1. MnFe3Co10 [Pm, #6]: GGA-PBEsol (remark: doubtful) mean bond length at the Mn site for 12-fold coordination 2.439 Å, mean bond length at the Fe site for 12-fold coordination 2.439 Å